DFT results

Q: What does HSE give for AuAs2F12 (space group P-1)?
A: The computed band gap is 3.19 eV.